formula & system & theory & remark & closest F–Zr contact distance to the surface [Å] & longest F–Zr(surf) bond length [Å] & perpendicular height above the outermost heavy atom of the adsorbate-free substrate [Å] \\
\hline
clean (-111) face of ZrO2 in the monoclinic phase & F atom (bonded to 2 Zr of the surface) of reacted ClF3 (split into ClF (on O and Zr) and 2 × F (on Zr)), coverage 0.75 per nm² & r²SCAN+rVV10 & other products may be lower & 2.08 & 2.24 & 0.0 \\